Simulation summary

Calculations on SrCaBr4 in P4/nmm with r2SCAN+D3(BJ) yield a calculated E$_{g}$ of 3.72 eV.

With DFT (LDA), we obtain for Co3Ir in P4/mmm (remark: doubtful: it includes the strain energy of another functional's geometry) a heat of formation of 0.09 eV atom⁻¹.

With DFT-PBE, we obtain for In$_{4}$N$_{3}$As in Amm2 (biaxial ε$_{∥}$ = +2%, (010) plane) a first-shell As bond distance (max.) of 2.546 Å and a strain component in the direction normal to (010) of -1.521 %.

Calculations on Ga$_{2}$NP in Amm2 with PET-OMat-S (machine-learned potential) (remark: doubtful: it includes the strain energy of another functional's geometry) yield a heat of formation of 0.06 eV atom⁻¹.